Calculated properties

F adsorbed on clean Ag(100), coverage 3.0 nm⁻², reaction F(g) → F(surface), surface unit cell of 1.33 nm² | rev-vdW-DF2//r2SCAN+rVV10 (remark: r2SCAN+rVV10 missed its lab check) | coverage-averaged reaction energy, 0 → this coverage: -3.83 eV
initially bare (10-10) surface of GaN after replacing 3.0 N per nm² with 3 F each, reaction N(surface) + 3/2 F2(g) → 3 F(surface) + 1/2 N2(g), surface unit cell of 0.99 nm² | HSE06//r2SCAN+rVV10 (remark: not checked against measurements) | coverage-averaged reaction energy, 0 → this coverage: -10.94 eV